Calculated properties

monoclinic Li3Tl2Br5 (space group C2/m, monoclinic) / DFT (PBEsol) / lowest optical phonon at the zone centre (negative if imaginary) 29.95 cm⁻¹
tetragonal SiSe2 (space group I-42d, tetragonal) / DFT (r2SCAN) / bulk modulus 25 GPa
orthorhombic SiS2 (space group Ibam), Sb substituting for Si, 1 in 12 / rVV10 / net spin moment of the cell 1 μB / largest spin moment on one atom 0.205 μB
tetragonal Ru2Rh2NiAl5(110) slab (space group P4mm, tetragonal), 4.2 Å thin film / PET-OMat-S (machine-learned potential) / surface energy 2.01 J/m2
cubic SnCoGe(110) slab (space group F-43m, cubic), 6.2 Å thin film / hybrid DFT (HSE06) / calculated band gap 0.00 eV
tetragonal HfCo4As2(100) slab (space group P42/mnm, tetragonal), 7.0 Å thin film / DFT (r2SCAN) / density of states within about 0.2 eV of the Fermi level 0.584 states/eV per atom / spin polarisation near the Fermi level -42.43 % / largest spin moment on one atom 2.070 μB
Fe2Pd8Au, (001) film, about 12 Å thick (on the ordered crystal's own axes) / WC / work function 4.46 eV
Lu2Ni2In, (100) film, about 7 Å thick, with Y for the outermost Lu / optB88-vdW / density of states within about 0.2 eV of the Fermi level 0.780 states/eV per atom
monoclinic Cd2HgO3 (space group Cm, monoclinic), neutral Cd_i, calculated in a cell of 30 atoms / TM / calculated widest gap near the Fermi level 0.659 eV / calculated gap between filled and empty levels 0.659 eV
Ta3Pd2 (space group I4/mmm) / r2SCAN-L / density of states within about 0.4 eV of the Fermi level 0.732 states/eV per atom
In3AlAs2Sb2 (space group P3m1), Te substituting for Sb (site 2 of 2), 1 in 8 / DFT (r2SCAN) (remark: doubtful) / substitution energy 0.06 eV
triclinic YAu3Ga2 (space group P-1, triclinic), neutral Y_Au (next to 3 Au, 5 Ga and 2 Y), calculated in a cell of 24 atoms / SOGGA / density of states within about 0.4 eV of the Fermi level 0.400 states/eV per atom
orthorhombic HHgOF (space group P212121, orthorhombic), Br_O, 1 out of 8 / r2SCAN+rVV10 / substitution energy 1.58 eV
orthorhombic Y3Si (space group Pnma, orthorhombic), neutral Vac_Y (3-fold site), calculated in a cell of 32 atoms / SOGGA11 / density of states within about 0.4 eV of the Fermi level 1.193 states/eV per atom
tetragonal V8Mo(100) slab (space group I4/mmm, tetragonal), 4.5 Å thin film / HISS / density of states within about 0.2 eV of the Fermi level 0.656 states/eV per atom
Ti5O2, (001) slab, ~8 Å thick, outermost Ti replaced by V / DFT (PBEsol) / density of states within about 0.2 eV of the Fermi level 0.855 states/eV per atom
VRhAs (space group Pnma), (100) surface, 6.0 Å film / DFT (r2SCAN) (remark: doubtful: this method may have relaxed the cell to another structure than the given one) / work function 4.08 eV
Nb3Te (space group Pm-3n), Mg substituting for Nb, 1 in 24 / hybrid DFT (HSE06) / density of states within about 0.4 eV of the Fermi level 0.427 states/eV per atom
orthorhombic Y4BiTe3 (space group Cmmm, orthorhombic), neutral Te_Bi, 32-atom supercell, referenced to the pure elements / DFT (r2SCAN) / defect formation energy -0.64 eV
Cs2TaBr6 (space group P-3m1), (0001) surface, 18.8 Å film / hybrid DFT (HSE06) / calculated band gap 0.00 eV
tetragonal Zr4PtCu (space group P4/mmm, tetragonal), Co_Pt, 1 out of 4 / HSE03 / density of states within about 0.4 eV of the Fermi level 0.580 states/eV per atom / spin polarisation near the Fermi level -1.37 % / net spin moment of the cell 1.285 μB / largest spin moment on one atom 1.876 μB
MgZnS2 (space group Pnma), (010) surface, 9.1 Å film / DFT (PBEsol) / ionization energy 5.84 eV
tetragonal La3CuN3 (space group P4/mmm, tetragonal), neutral H_i, calculated in a cell of 28 atoms / HISS / density of states within about 0.4 eV of the Fermi level 0.157 states/eV per atom
rhombohedral RbMg4Sb3 (space group R-3m, rhombohedral), Bi_Mg (4-fold site), 1 out of 16 / hybrid DFT (HSE06) / calculated widest gap near the Fermi level 0.672 eV / calculated gap between filled and empty levels 0.000 eV / net spin moment of the cell 1 μB / largest spin moment on one atom 0.179 μB